the oxidation of the Si-Si bond in the silicon cluster model Si(OH)3-SiH2OH by H2O2 in aqueous solution (3 further explicit waters, etchant at 1 mol/L, multistep oxidation) was studied in DLPNO-CCSD(T)/CBS//B3LYP-D4 plus ωB97M-V/SMD solvation (remark: this method missed its lab check), where its ΔG‡(25 °C, largest rise from reactants or any earlier minimum) equals 90.0 kJ/mol and its log10 of the pseudo-first-order Eyring rate constant per bond in s⁻¹ at 25 °C and 1 mol/L etchant equals -3.0.